TiZrSi<sub>2</sub> in Pmm2, 9 GPa by PBEsol => D(E) averaged from about 0.4 eV below to about 0.4 eV above E<sub>F</sub> 0.521 states/eV per atom
beta-Pt<sub>3</sub>Nb by r²SCAN => D(E) averaged from about 0.4 eV below to about 0.4 eV above E<sub>F</sub> 0.475 states/eV per atom